First-principles data

According to RPBE, diffusion of In along the coincidence interface between Rh(111) and Ti-terminated TiN(111) (16:13 heterointerface supercell, azimuthal angle 13.9°, misfit strain of -0.4% and -0.4% accommodated in TiN) (remark: the same calculation in r2SCAN missed its lab check; an idealized interface; metastable, as the host can rebuild around the defect) has a migration energy of the substitutional indium–rhodium vacancy complex along [-101] of 1.77 eV and a migration energy of the substitutional indium–rhodium vacancy complex along [1-21] of 1.77 eV.